First-principles data

At the DFT (r2SCAN) level, a titanium dopant on a gallium site (Ti_Ga) in Ga₃VO₇ (space group R3m, rhombohedral) (1/9 substitution) shows a net spin moment of the cell of 0.997 μB and a largest spin moment on one atom of 0.868 μB.

At the DFT (PBEsol) level, As substituting for Se in Pb4S3Se (space group P-1) (1 in 4) (remark: doubtful) shows a net spin moment of the cell of 0.123 μB and a largest spin moment on one atom of 0.026 μB.